crystal	case	theory	remark	result
Y at the Σ3 (112)[11̄0] symmetric tilt grain boundary of bcc Mo	1 solute atom per 0.73 nm²	DFT (r2SCAN)	not checked against measurements	FS segregation energy with the solute in its most stable site on either fracture surface, substitutional site in bulk Mo as zero (negative = bound) -3.01 eV
GaMe3 adsorbed on α-cristobalite SiO2(101) with 4.9 Si-H per nm²	coverage 0.61 per nm², intact	r2SCAN+rVV10	not checked against measurements	ΔE_ads (negative means binding) -0.47 eV